Calculated properties

Calculations on Si3O4Br2Cl2 [P1, no. 1] (spin-unpolarized) with DFT-r2SCAN yield a formation energy from the elements of -2.17 eV atom⁻¹.
With DFT-r2SCAN, we obtain for RbZnIn2P3 [P42/mmc, no. 131] a density of 4.31 g/cc, a formation energy ΔEcp relative to the most competing phases of 33 meV/atom and a cohesive energy of the solid of 2.87 eV atom⁻¹.
With DFT-r2SCAN, we obtain for CaGa2 [Imma, no. 74] a magnetic moment per atom of 0.00 μB/atom.
Calculations on Cs2CoO3 [C2/m, no. 12] with r2SCAN+U yield a formation energy from the elements of -1.33 eV atom⁻¹.
With DFT-HSE06, we obtain for Na5AuSb2 [P63/mmc, no. 194] a calculated electronic band gap of 0.66 eV.
With DFT-r2SCAN, we obtain for La2GeTe [P63/mmc, no. 194] a density of 5.93 g/cc, a cohesive energy of the solid of 4.97 eV atom⁻¹ and a density of states at the Fermi level of 0.03 per eV per atom.
Calculations on Th3FeSb5 [P63/mcm, no. 193] with DFT-r2SCAN yield a magnetic moment per atom of 0.00 μB/atom.
With DFT-r2SCAN, we obtain for Li3Mn4Fe2Al3 [P-3m1, no. 164] a magnetic moment per atom of 0.00 μB/atom.
Calculations on KCrCl3 [C2/c, no. 15] with r2SCAN+U+rVV10 yield a formation energy from the elements of -1.73 eV atom⁻¹. Experiment gives KCrCl3 (phase not stated) a formation enthalpy of -203.7 kcal/mol, or -1.767 eV/atom.
Calculations on NiGeSe3 [R-3] with r2SCAN+rVV10 yield a formation energy from the elements of -0.26 eV atom⁻¹.
Calculations on wurtz-stannite Cu2ZnSiS4 with DFT-PBEsol yield a calculated dE_g/d ln V of -4.87 eV, a dE_g/dP of 53.9 meV per GPa and a calculated volume deformation potential of the minimum direct band gap of -4.87 eV.
Calculations on Na2Ca6O7 [P-3m1] with DFT-r2SCAN yield a calculated electronic band gap of 1.20 eV.
Calculations on KAuTe [Pmma] with rev-vdW-DF2 yield a formation energy from the elements of -0.62 eV atom⁻¹.
With r2SCAN+U, we obtain for Li6CoOF6 [I4/mmm] a maximum magnetic moment on an individual atom of 2.54 Bohr magnetons, a magnetisation μ0M of 0.00 T and an energy by which FM order is favored over the best competing order of -76 meV per magnetic atom.
Calculations on BaAg2Te2 [P-3m1, no. 164] with r2SCAN+rVV10 yield a density of 6.57 g/cc and a cohesive energy of the solid of 3.60 eV atom⁻¹.
With DFT-r2SCAN, we obtain for PbCuO2 [Imma] a maximum magnetic moment on an individual atom of 0.55 Bohr magnetons, a magnetisation μ0M of 0.00 T and an energy by which FM order is favored over the best competing order of -79.5 meV per magnetic atom.